r2SCAN+D3(BJ) predicts that P(S) (site 4 of 5) in ZrMo3S5Te3 (space group P3m1, #156) (site fraction 1/20) has a substitutional energy of 2.20 eV.